First-principles data

* BaO8V3 (001) surface [P21/m]: r2SCAN meta-GGA specific surface energy 0.5 J m⁻²
* O12Ti6V (2-10) surface [P1]: r2SCAN meta-GGA specific surface energy 1.0 J m⁻²
* Ir8Ni8Sc6Si7 (210) surface [Fm-3m], no spin: r2SCAN meta-GGA specific surface energy 2.2 J m⁻²
* GaSbSn (0001) surface [P63/mmc]: r2SCAN+rVV10 specific surface energy 0.8 J m⁻²
* Cu2MoO4 (3-1-21) surface [R-3]: r2SCAN+U+rVV10 specific surface energy 0.6 J m⁻²
* NO2Zr6 (011) surface [Pnnm]: r2SCAN meta-GGA specific surface energy 1.7 J m⁻²
* Mn4NbZr (20-25) surface [R3m]: r2SCAN+rVV10 specific surface energy 2.5 J m⁻²
* Y3TiPd12 [Im-3m], (110) surface: r2SCAN meta-GGA specific surface energy 1.7 J m⁻²